According to RPBE+U, a 2D sheet of ordered CrI<sub>0.5</sub>ClBr<sub>1.5</sub> (remark: doubtful: it includes the strain energy of another functional's geometry) has an enthalpy of mixing from the two-dimensional end members Cr<sub>2</sub>Cl<sub>3</sub>Br<sub>3</sub> and Cr<sub>2</sub>I<sub>3</sub>Br<sub>3</sub> of the same structure type of -1.444 meV/atom.